Crystal & System & Method & Remark & Result \\
\hline
clean Co(0001) & C atom (in C2H6N; bonded to 3 H and N; one of 2 alike) of the adsorbed product of the step Ti(NMe2)4 → Ti(NMe2)3* + NMe2*, at a coverage of 1.19/nm² & r2SCAN ΔSCF on r2SCAN+rVV10 geometries & its lab check passed, but had no case like this; the product may have lower forms & C 1s BE (vs. E_F, one-point calibration to experiment) 285.09 eV \\
amorphous Ta2O5 surface at a coverage of 4.7 OH per nm² & C atom (bonded to H and 2 C; one of 3 alike) of intact adsorbed pyridine, at a coverage of 0.79/nm² & PBEsol ΔSCF on r2SCAN+rVV10 geometries & its lab check passed, but had no case like this; one small patch, and a learned potential made the glass; the surface is metastable, as it has a lower form & binding energy E_b of the carbon 1s level with respect to the vacuum level of the surface without adsorbates (calibrated to one measured line) 290.02 eV \\
bare wurtzite ZnO(10-10) & C atom (in C4H10N; bonded to 3 H and C; one of 2 alike) of the adsorbed product of the step SiH2(NEt2)2 → SiH2(NEt2)* + NEt2*, coverage 0.75 per nm² & HSE06 ΔSCF on r2SCAN+rVV10 geometries & its lab check passed, but had no case like this; the product may have lower forms & binding energy E_b of the carbon 1s level with respect to the vacuum level of the surface without adsorbates (calibrated to one measured line) 289.81 eV \\
pristine TiN (100) facet & C atom (in C4H10N; bonded to 2 H, N and C; one of 2 alike) of the adsorbed product of the step Ta(NtBu)(NEt2)3 → Ta(NtBu)(NEt2)2* + NEt2*, at a coverage of 0.86/nm² & r2SCAN ΔSCF on r2SCAN+rVV10 geometries & its lab check passed, but had no case like this; the product may have lower forms; the hole is probably overscreened in this small cell & C 1s BE (vs. E_F, one-point calibration to experiment) 286.38 eV \\
H-covered Ge(100)-p(2×1) with all dimers doubly occupied (one H per dimer Ge) & C atom (in C6H18N3Sn; bonded to 3 H and N; one of 6 alike) of the adsorbed product of the step Ge-H* + Sn(NMe2)4 → Ge-Sn(NMe2)3* + HNMe2, at a coverage of 0.78/nm² & r2SCAN ΔSCF on r2SCAN+rVV10 geometries & its lab check passed, but had no case like this; the product may have lower forms & binding energy E_b of the carbon 1s level with respect to the vacuum level of the surface without adsorbates (calibrated to one measured line) 289.80 eV \\
bare Pnma-NiSi(010) (shortest cell edge along b) & C atom (bonded to H and 2 C, and to Ni of the surface) of intact adsorbed Ru(EtCp)2, at a coverage of 0.44/nm² & PBEsol ΔSCF on r2SCAN+rVV10 geometries & its lab check passed, but had no case like this; the thin slab distorts; the surface is metastable, as it has a lower form; partly dissociated, with a bond stretched by over 18% & C 1s BE (vs. E_F, one-point calibration to experiment) 284.23 eV \\
Ru(0001) with a quarter monolayer of atomic oxygen adsorbed at hcp hollows in a (2×2) arrangement & C atom (bonded to O and Cr, and to 3 Ru of the surface; one of 3 alike) of intact adsorbed Cr(CO)6, at a coverage of 0.99/nm² & RPBE ΔSCF on r2SCAN+rVV10 geometries & its lab check passed, but had no case like this; at best metastable, as a reacted form is lower & C 1s BE (vs. E_F, one-point calibration to experiment) 285.37 eV \\
AlN(0001) with 3/4 ML of F (1 ML = one per top-layer Al atom) & C atom (bonded to 3 H and C; C-C 1.57 Å) of intact adsorbed ZnEt2, at a coverage of 1.00/nm² & HSE06 ΔSCF on r2SCAN+rVV10 geometries & its lab check passed, but had no case like this; the slab has an unscreened polarization field; the slab's own field lowers the top's lines by roughly 0.55 eV against the substrate's; at best metastable, as a reacted form is lower; a bond of the surface opens & binding energy E_b of the carbon 1s level with respect to the vacuum level of the surface without adsorbates (calibrated to one measured line) 291.15 eV \\
bare Cu2O(111) & C atom (bonded to 3 H and Si; one of 3 alike) of intact adsorbed SiMe3Cl, coverage 0.81 per nm² & HSE06 ΔSCF on r2SCAN+rVV10 geometries & its lab check passed, but had no case like this; another termination may be more stable; the surface is metastable, as it has a lower form; includes a rearrangement of the slab; at best metastable, as a reacted form is lower & binding energy E_b of the carbon 1s level with respect to the vacuum level of the surface without adsorbates (calibrated to one measured line) 289.88 eV \\
pristine (001) facet of m-HfO2 & C atom (bonded to 3 H and C; 2.1 Å above the adsorbate-free surface's top heavy atom; one of 2 alike) of intact adsorbed AlEt3, at a coverage of 0.95/nm² & r2SCAN ΔSCF on r2SCAN+rVV10 geometries & its lab check passed, but had no case like this; the surface is metastable, as it has a lower form; at best metastable, as a reacted form is lower & binding energy E_b of the carbon 1s level with respect to the vacuum level of the surface without adsorbates (calibrated to one measured line) 289.76 eV \\
Mo(110)-(2×1)-O (θ = 1/2, 3-fold hollow sites) & C atom (in C4H9O; bonded to O and 3 C) of reacted Hf(OtBu)4 (split into C12H27HfO3 (on O) and C4H9O (on Mo)), at a coverage of 0.55/nm² & PBEsol ΔSCF on r2SCAN+rVV10 geometries & its lab check passed, but had no case like this; other products may be lower & C 1s BE (vs. E_F, one-point calibration to experiment) 286.09 eV \\
hydroxylated monoclinic ZrO2(-111), with 4.5 bridging OH per nm² & C atom (in C4H13HfN2O; bonded to 3 H and N; one of 4 alike) of the adsorbed product of the step O-Hf(NMe2)3* + H2O → O-Hf(NMe2)2(OH)* + HNMe2 (earlier: Hf(NMe2)4 binds at O-H and loses NMe2 as HNMe2), coverage 0.75 per nm² & PBEsol ΔSCF on r2SCAN+rVV10 geometries & its lab check passed, but had no case like this; the product may have lower forms & binding energy E_b of the carbon 1s level with respect to the vacuum level of the surface without adsorbates (calibrated to one measured line) 290.02 eV \\